First-principles data

Formula & Space group & Method & Formation energy per atom [eV per atom] & experiment \\
\hline
TiNiZn3 & Pm-3m & r2SCAN meta-GGA & -0.27 & - \\
MnAl2Si & P42/mnm & r2SCAN meta-GGA & -0.16 & - \\
rhombohedral ScBr (scandium monobromide) & R$\bar{3}$m, rhombohedral & r2SCAN+D4 & -1.33 & - \\
hexagonal AlNb$_3$C$_2$ & P6$_3$/mmc, hexagonal & DFT (PBEsol) & -0.62 & - \\
Cu3HgTe2 & C2/m & r2SCAN+rVV10 & -0.03 & - \\
tetragonal GaBe$_2$CuS$_4$ & I$\bar{4}$2m, tetragonal & HSE06 hybrid DFT & -0.93 & - \\
monoclinic In$_2$Ba$_4$O$_7$ & P2$_1$/c, monoclinic & r2SCAN meta-GGA & -2.44 & - \\
rhombohedral MoV$_3$O$_6$ & R32, rhombohedral & r2SCAN meta-GGA & -2.43 & - \\
cubic Ce$_3$S$_4$ & I$\bar{4}$3d, cubic & r2SCAN meta-GGA & -2.40 & formation enthalpy -1653.5 kJ/mol (298 K) \\
Mg2CdO3 & P-3m1 & r2SCAN+rVV10 & -2.40 & - \\
tetragonal Fe$_3$YBa$_2$O$_8$ & P4/mmm, tetragonal & r2SCAN+U & -2.56 & - \\
perovskite calcium hafnium sulfide & - & r2SCAN+rVV10 & -2.06 & - \\
monoclinic InMg$_{16}$Sr$_2$ & Cm, monoclinic & r2SCAN meta-GGA & -0.09 & - \\
Mg4MnS5 & I-4 & r2SCAN+rVV10 & -1.52 & - \\
tetragonal Cu$_3$BS$_4$ & I$\bar{4}$2m, tetragonal & r2SCAN meta-GGA & -0.41 & - \\
2H-CuScO2 & P63/mmc & r2SCAN meta-GGA & -2.59 & - \\
monoclinic BiRbSiS$_4$ & P2$_1$/c, monoclinic & r2SCAN meta-GGA & -0.93 & - \\
hexagonal Hf$_3$NaN$_4$ & P6$_3$/mmc, hexagonal & r2SCAN meta-GGA & -1.70 & - \\
tetragonal Sn$_7$InZr$_4$ & I$\bar{4}$m2, tetragonal & r2SCAN meta-GGA & -0.43 & - \\
tetragonal VZrN & P4/nmm, tetragonal & r2SCAN meta-GGA & -1.36 & - \\
baddeleyite-type niobium oxynitride & - & r2SCAN+rVV10 & -2.06 & - \\
tetragonal InCu$_2$BSe$_4$ & I$\bar{4}$, tetragonal & r2SCAN meta-GGA & -0.34 & - \\
orthorhombic Cs$_2$Te$_5$ & Cmcm, orthorhombic & HSEsol & -0.63 & - \\
orthorhombic Ga$_2$Rb$_3$As$_2$ & Immm, orthorhombic & DFT-LDA & -0.42 & - \\